{"formula": "LN-type zinc tin trioxide", "case": "under uniaxial strain of +0.75% in the [0001] direction", "experimental value": "unstrained ZnSnO3 (R3c): band gap 3.4 eV", "xc": "HSE06", "theoretical E_g [eV]": 3.1}
{"formula": "cubic Pt6AuSb", "sg": "Fm-3m", "xc": "SG4", "formation energy per atom [eV/atom]": -0.1}
{"formula": "L12 Fe3Ga", "sg": "Pm-3m", "case": "-1% biaxial strain in the (001) plane", "xc": "HSE06", "theoretical E_g [eV]": 0.0}
{"formula": "orthorhombic Ag2AsS3", "sg": "Imm2", "case": "biaxial ε_∥ = -1.5%, (100) plane", "xc": "TM", "remark": "doubtful: it relaxed to a cell whose proportions differ from the given one's by over 8%", "average volume per atom [Å³ per atom]": 21}
{"formula": "cubic ZrRu2Si", "sg": "Fm-3m", "case": "at 1.5 GPa", "xc": "AM05", "average volume per atom [Å³ per atom]": 14}
{"formula": "tetragonal CdIn2SiN4", "sg": "I-42m", "xc": "r²SCAN", "theoretical direct gap E_g,dir [eV]": 1.224}
{"formula": "cubic WAl", "sg": "Fd-3m", "xc": "vdW-DF3-opt1", "remark": "without LO-TO splitting", "highest-frequency Γ mode without LO–TO splitting [1/cm]": 346}
{"formula": "zinc-blende indium(III) nitride", "experimental value": "band gap 0.61 eV (zincblende, direct)", "xc": "r²SCAN+D4", "theoretical E_g [eV]": 0.0}
{"formula": "tetragonal Sr3AsIBr2", "sg": "P4/mmm", "xc": "r²SCAN", "formation energy per atom [eV/atom]": -2.1}
{"formula": "tetragonal Cr6AlSi", "sg": "P4/mmm", "xc": "r²SCAN", "remark": "doubtful", "average DOS within approximately ±0.2 eV of the Fermi level [states/eV per atom]": 0.471, "spin polarization near E_F [%]": -98.61, "highest spin magnetic moment among all atomic sites [μ_B]": 2.442}
{"formula": "tetragonal ZrIr2Ni", "sg": "P4/mmm", "xc": "r²SCAN+rVV10", "average volume per atom [Å³ per atom]": 15}
{"formula": "tetragonal CaMg2Pt3", "sg": "P4/mmm", "case": "in the unit cell of CaMg2Au3", "xc": "r²SCAN+SOC", "average DOS within approximately ±0.2 eV of the Fermi level [states/eV per atom]": 0.388}
{"formula": "Ag5InGe", "sg": "P4/mmm", "xc": "r²SCAN", "formation energy per atom [eV/atom]": 0.1}
{"formula": "trigonal Ga4B2As3Sb3", "sg": "P3m1", "case": "biaxial ε_∥ = +1.5%, (0001) plane", "xc": "N12", "energy relative to the unstrained structure [meV/atom]": 4.030, "⟨σ_∥⟩ (tension positive) [GPa]": 1.947}
{"formula": "cubic Mg6HfO8", "sg": "Fm-3m", "case": "in the unit cell of Mg6GeO8", "xc": "r²SCAN", "theoretical E_g [eV]": 5.8}
{"formula": "Sr2GeO4", "sg": "I4/mmm", "case": "+1% biaxial strain in the (001) plane", "xc": "PET-MAD-S 1.6 (machine-learned potential)", "average volume per atom [Å³ per atom]": 13}